TiMo<sub>2</sub>Si<sub>2</sub>C<sub>5</sub> [R3m], under biaxial strain of +2% in the (0001) plane by PBEsol -> lowest optical phonon at the zone centre (negative if imaginary) 63.62 cm⁻¹